Simulation summary

formula	space group	case	method	enthalpy of formation [eV atom⁻¹]
CsCoPdAs2	I-4m2	-	r2SCAN	-0.4
tetragonal BiTi$_{3}$N$_{3}$	P4/nmm	non-spin-polarized	r2SCAN	-1.5
tetragonal ScNbF$_{7}$	I4/mmm	-	HSE06+D3	-3.6
cubic Li$_{3}$NbTe$_{4}$	P$\bar{4}$3m	-	r2SCAN	-0.8
tetragonal RbScO$_{2}$	I$\bar{4}$2d	-	r2SCAN+rVV10	-2.9
rhombohedral Cr$_{6}$WO$_{12}$	R$\bar{3}$	-	r2SCAN	-2.2
tetragonal ZnGaSnSb$_{3}$	I4mm	-	r2SCAN+rVV10	0.1
ScIrSbTe5	C2/m	-	r2SCAN+rVV10	-0.6
Mn5Ge3	Pbam	-	r2SCAN	-0.1
BeP2O6	I-42d	-	r2SCAN	-2.5
orthorhombic KCu$_{2}$FeV$_{2}$O$_{9}$	Cmcm	-	r2SCAN+U	-1.8
monoclinic Ti$_{3}$C$_{2}$	C2/m	-	r2SCAN	-0.9
orthorhombic NbCo$_{3}$P$_{2}$	Amm2	-	PBEsol	-0.8
triclinic Ca$_{2}$GaSnN$_{3}$	P$\bar{1}$	-	r2SCAN	-0.7
triclinic CaNb$_{2}$S$_{6}$	P1	-	r2SCAN	-1.3
monoclinic Y$_{2}$CuHfO$_{6}$	P2$_{1}$/c	-	r2SCAN	-3.2
triclinic Mo$_{9}$Ge	P$\bar{1}$	-	r2SCAN	0.0
hexagonal LuPtAu	P$\bar{6}$2m	-	r2SCAN	-1.0
Pb2TiO6	P2/c	-	r2SCAN+rVV10	-1.8
orthorhombic Mg$_{2}$Si$_{3}$Te$_{6}$S$_{2}$	Fmm2	-	r2SCAN+rVV10	-0.5
monoclinic Mo$_{3}$Ge$_{2}$	C2/m	-	r2SCAN	-0.1
triclinic ReSi$_{18}$(NH)$_{9}$(NH$_{2}$)N$_{20}$	P1	-	r2SCAN	-0.9
monoclinic Co$_{3}$Ag$_{3}$Sb$_{4}$	Pm	non-spin-polarized	r2SCAN+rVV10	0.0
orthorhombic CaZnS$_{2}$	Cmc2$_{1}$	-	r2SCAN	-1.6
CuBS2	R3m	-	r2SCAN	0.2
orthorhombic Cr$_{2}$SnSe$_{5}$	Pca2$_{1}$	-	r2SCAN+rVV10	-0.7
trigonal Ca$_{3}$Sc	P$\bar{3}$	-	r2SCAN	0.0
orthorhombic niobium monosulfide (NbS)	Pnma	-	r2SCAN	-1.1
cubic ordered Hf$_{0.5}$Ti$_{0.5}$Fe$_{2}$	F$\bar{4}$3m	-	r2SCAN	-0.2
monoclinic SrAg$_{2}$SnO$_{4}$	C2/c	-	r2SCAN	-1.6
monoclinic CaAgTe$_{2}$	P2$_{1}$/c	-	r2SCAN	-0.9
hexagonal RbKBa$_{5}$MgFe$_{4}$W$_{2}$O$_{19}$	P6$_{3}$mc	-	r2SCAN	-2.5